Q: What does rev-vdW-DF2 give for the reaction cyclo[C(CH2CH3)CH2CH2CH2CHCH]* → cyclo[C(CH2CH3)CH2CH2CHCHCH]* + H* on Mo(321) (remark: not checked against measurements)?
A: The reaction energy E_rxn, non-interacting separate adsorbates is -0.46 eV.

Q: What does optB88-vdW//rev-vdW-DF2 give for OSiO* → SiO* + O* on Ir(111) (remark: not checked against measurements)?
A: The reaction energy E_rxn, non-interacting separate adsorbates is 0.23 eV.

Task: estimate the HSE06-D3(BJ)//r2SCAN+rVV10 result for the reaction O-AlMe(OiPr)* + O → O-AlMe(OCMe2)* + OH (hydrogen abstraction by a radical; following O-H* + AlMe2(OiPr) → O-AlMe(OiPr)* + CH4; the grafted Al is bonded to one O and one OH of the surface) on α-cristobalite SiO2(101) with 4.9 Q3 silanols (single Si-OH) per nm² (1.63 nm² simulation cell) (remark: not checked against measurements).
Answer: energy change on going from the separated reactants to the separated products -0.39 eV

Q: What does r2SCAN+rVV10//rev-vdW-DF2 give for the reaction of adsorbed WOF4 with adsorbed H to form adsorbed WOF3 and adsorbed HF on the Si-terminated (112) surface of WSi2 in the tetragonal structure (remark: this method puts whole depositions too far uphill)?
A: The reaction energy E_rxn, non-interacting separate adsorbates is -0.47 eV.

Task: estimate the rev-vdW-DF2 result for the reaction SiClI* → SiCl* + I* on Si-terminated C54-TiSi2(111) (remark: not checked against measurements).
Answer: reaction energy E_rxn, non-interacting separate adsorbates -0.13 eV

Q: What does rev-vdW-DF2//r2SCAN+rVV10 give for the reaction Hf(OiPr)4 → C12H27HfO4* + H* (by C-H scission; Hf(OiPr)4 = tetraisopropoxohafnium) at a full inhibitor layer of aniline (bound by aniline → C6H6N* + ½ H2; 1.9 per nm²) on bare Ru(0001) surface (1.57 nm² periodic slab model) (remark: not checked against measurements)?
A: The ΔEr for forming the adsorbed products from the non-interacting reactants is -1.15 eV.

Q: What does r2SCAN+rVV10//rev-vdW-DF2 give for CH2NH2* → CH2NH* + H* on W(110) (remark: not checked against measurements)?
A: The reaction energy E_rxn, non-interacting separate adsorbates is -1.08 eV.

Q: What does r2SCAN+rVV10//rev-vdW-DF2 give for conversion of surface-bound cyclo[CCCH2CHCCHCHCH2] to cyclo[CCCH2CHCCCHCH2] by O adatoms, with OH* as co-product, on Rh(211) (remark: not checked against measurements; the slab's lower magnetic state isn't used)?
A: The reaction energy E_rxn, non-interacting separate adsorbates is -0.52 eV.

Task: estimate the ωB97M-V//r2SCAN+rVV10 result for the etch step *NH + HBr(g) → Br (held as an anion, near the surface but with no covalent bond to it) + *NH-H (HBr splitting its H-Br bond) on AlN(10-10), with one NH2 on each top Al and one H on each top N (in-plane supercell area: 0.93 nm2) (remark: not checked against measurements; other bonds change too).
Answer: ΔE_rxn (separated reactants → product) -1.59 eV

Q: What does RPBE//rev-vdW-DF2 give for the acetylacetonate detachment step Al(C5H7O2)Cl* → AlCl* + C5H7O2* on Al3Sc(111) (Al/Sc-terminated) (acac: acetylacetonate) (remark: this method puts whole depositions too far uphill)?
A: The reaction energy E_rxn, non-interacting separate adsorbates is 0.06 eV.

Task: estimate the HSE06-D3(BJ)//r2SCAN+rVV10 result for the reaction [C2H3O2]* + Ru(tmm)(CO)3 → [C2H3O2]Ru(tmm)(CO)2* + CO (Ru(tmm)(CO)3 = tricarbonyl(trimethylenemethane)ruthenium) at a full inhibitor layer of acetic acid (bound by AcOH + NH2* → C2H3O2* + NH3; 4.3 per nm²) on amorphous Si3N4 surface with 4.3 NH2 nm⁻² and 4.3 NH nm⁻² (1.16 nm² periodic slab model) (remark: not checked against measurements; its edge-sharing tetrahedra may be unusually reactive; one patch of a glass that a learned potential made; the slab has a lower form).
Answer: ΔEr for forming the adsorbed products from the non-interacting reactants 0.82 eV and ΔEr for non-interacting reactants going to non-interacting products 0.95 eV

Task: estimate the rev-vdW-DF2 result for the reaction SiH3OCH(CH2N(CH3)2)(CH3)* → dmap* + SiH3* on Cu(111) (dmap: 1-dimethylamino-2-propoxide) (remark: not checked against measurements).
Answer: reaction energy E_rxn, non-interacting separate adsorbates -0.12 eV

Task: estimate the optB88-vdW//rev-vdW-DF2 result for CH2N* → CH2* + N* on the Si-terminated Mo3Si(110) surface (remark: not checked against measurements).
Answer: reaction energy E_rxn, non-interacting separate adsorbates 0.35 eV

Q: What does r2SCAN+rVV10//rev-vdW-DF2 give for MoNF2* → MoNF* + F* on the Mo/N-terminated β-Mo2N(001) surface (remark: this method puts whole depositions too far uphill)?
A: The reaction energy E_rxn, non-interacting separate adsorbates is 0.03 eV.

Task: estimate the optB88-vdW//rev-vdW-DF2 result for the dissociation of adsorbed SiH3F into adsorbed SiH3 and F on the Ni/Si-terminated NiSi(111) surface (remark: not checked against measurements).
Answer: reaction energy E_rxn, non-interacting separate adsorbates -1.22 eV

Q: What does HSE06-D3(BJ)//r2SCAN+rVV10 give for the reaction O-H* + MoO2Cl2 → O-MoO2Cl* + HCl at a full inhibitor layer of acetylacetone (enol) (bound by Hacac + OH* → C5H7O2* + H2O; 3.3 per nm²), less one molecule per cell, on a-HfO2 slab with 6.7 surface OH per nm² (1.19 nm² periodic slab model) (remark: not checked against measurements; one patch of a glass that a learned potential made)?
A: The ΔEr for non-interacting reactants going to non-interacting products is -0.55 eV.